DFT results

| Crystal | Method | Remark | Result |
|---|---|---|---|
| Se-Sb-Si glass (18 at.% Sb and 6 at.% Si, balance Se) | r2SCAN+rVV10 | a learned potential made the glass | ρ 4.618 g/cm^3; Young's modulus of elasticity 17.4 GPa; mean coordination number ⟨r⟩ 2.39; average bond length 2.495 Å; energy of formation ΔEf -0.112 eV/atom |
| amorphous Si54B35Mg11 oxynitride with 50% N | r2SCAN+rVV10 | a learned potential made the glass | ρ 2.471 g/cm^3; Young's modulus of elasticity 115 GPa; average cation CN 3.66; average bond length 1.669 Å; energy of formation ΔEf -1.85 eV/atom |